First-principles data

r²SCAN ΔSCF on r²SCAN+rVV10 geometries predicts that a surface Co atom (bonded to 9 Co, and to 2 C and O of the adsorbate; 0.1 Å above the adsorbate-free surface's top heavy atom) beside intact adsorbed acetylacetone (enol) on bare Co(0001) (coverage 1.19 per nm²) (remark: its lab check passed, but had no case like this; about the mean of a spin-split line) has a ΔE_B(Co 2p3/2) relative to the substrate line of -0.06 eV, an initial-state contribution to the Co 2p3/2 core-level shift relative to the substrate peak of -0.06 eV and a screening component of the substrate-referenced cobalt 2p3/2 binding-energy shift of 0.00 eV.